Simulation summary

formula	space group	functional	result
Li6Zr4S11	C2/m	r²SCAN, of the electrons alone, at long wavelengths	refractive index 2.605; birefringence magnitude 0.483
KAs8	P-3m1	r²SCAN	formation energy from the elements -0.1 eV/atom
beta-AgI	-	at 0 K, r²SCAN	maximum clamped Pockels coefficient r^S 5.13 pm/V; largest product of refractive index cubed and clamped Pockels coefficient 51.0 pm/V; clamped (n³r/ε)_max with ε along the field 7.77 pm/V
Li2VO3(OH)	Pmn2_1	r²SCAN	ρ_calc 2.50 g/cc; decomposition energy (negative if stable) 39 meV per atom; crystal binding energy relative to isolated atoms 4.92 eV/atom
Tm2Ir9B6	P6/mmm	r²SCAN	V/N 14 Å^3/atom
Y4B5F4	Amm2	r²SCAN	ρ_calc 4.61 g/cc; decomposition energy (negative if stable) 42 meV per atom; crystal binding energy relative to isolated atoms 6.08 eV/atom; electronic density of states at the Fermi level N(E_F) 0.20 per eV per atom
TlCuO	P2_1/m	HSE	V/N 22 Å^3/atom
Sr2Pd4P3	I-4m2	r²SCAN	formation energy from the elements -1.0 eV/atom